Calculated properties

[B3LYP-D4/C-PCM with no outer waters] [Ce(C2H5O7P2)(OH)(H2O)4] dissolved in water, dodecahedral, singlet, ligand bound by 3 phosphoryl O, protonated at alcohol O and phosphoryl O; ligand, in any protonation state: 1-hydroxyethane-1,1-diphosphonate: maximum harmonic vibrational wavenumber = 3833 cm⁻¹
[B3LYP-D4/C-PCM with no outer waters] aqueous [Sc(C10H12N2O8)(H2O)]⁻, distorted pentagonal bipyramidal, singlet, ligand bound by 2 amine N and 4 carboxyl O; ligand, in any protonation state: ethylenediaminetetraacetate: maximum harmonic vibrational wavenumber = 3846 cm⁻¹
[B3LYP-D4/C-PCM with no outer waters] Ge(C4H4O5)(OH)3⁻ (aq), trigonal bipyramidal, singlet, ligand bound by 1 alcohol O and 1 carboxyl O, protonated at carboxyl O; ligand, in any protonation state: L-malate: maximum harmonic vibrational wavenumber = 3799 cm⁻¹
[B3LYP-D4/C-PCM with no outer waters] aqueous [Cd(C6H6O7)(H2O)3], distorted octahedral, singlet, ligand bound by 1 alcohol OH and 2 carboxyl O, protonated at carboxyl O and coordinated alcohol O; ligand, in any protonation state: citrate: maximum harmonic vibrational wavenumber = 3826 cm⁻¹
[B3LYP-D4/C-PCM with no outer waters] dication [Co(C3H4N2)(OH)(H2O)4]²⁺ in water, octahedral, singlet, ligand bound by 1 ring N, protonated at ring N; ligand, in any protonation state: imidazole: maximum harmonic vibrational wavenumber = 3794 cm⁻¹
[B3LYP-D4/C-PCM with no outer waters] Co(C6H6NO6)(H2O)2⁻ (aq), distorted octahedral, quartet, ligand bound by 1 amine N and 3 carboxyl O; ligand, in any protonation state: nitrilotriacetate: maximum harmonic vibrational wavenumber = 3841 cm⁻¹
[B3LYP-D4/C-PCM with no outer waters] WCl2(OH)4²⁻ ion in water solution, spin-1 octahedral complex: maximum harmonic vibrational wavenumber = 3772 cm⁻¹
[B3LYP-D4/C-PCM with no outer waters] [Mo(SO4)(H2O)5]⁺(aq), octahedral, quartet, ligand bound by 1 sulfuryl O; ligand, in any protonation state: sulfate: maximum harmonic vibrational wavenumber = 3792 cm⁻¹
[B3LYP-D4/C-PCM with no outer waters] [Fe(C2H4NO2)(OH)(H2O)3] dissolved in water, octahedral, quintet, ligand bound by 1 amine N and 1 carboxyl O; ligand, in any protonation state: glycinate: maximum harmonic vibrational wavenumber = 3838 cm⁻¹
[B3LYP-D4/C-PCM with no outer waters] WO3(C2H3NO2)²⁻ ion in water solution, distorted trigonal bipyramidal, singlet, ligand bound by 1 O on N and 1 carbonyl O; ligand, in any protonation state: acetohydroxamate: maximum harmonic vibrational wavenumber = 3149 cm⁻¹
[B3LYP-D4/C-PCM with no outer waters] aqueous [Sn(C2H4NO2)(OH)4]⁻, octahedral, singlet, ligand bound by 1 amine N and 1 carboxyl O; ligand, in any protonation state: glycinate: maximum harmonic vibrational wavenumber = 3799 cm⁻¹
[B3LYP-D4/C-PCM with no outer waters] AsO3(H3SiO4)²⁻ ion in water solution, tetrahedral, singlet, ligand bound by 1 O, protonated at O ×3; ligand, in any protonation state: silicate: maximum harmonic vibrational wavenumber = 3809 cm⁻¹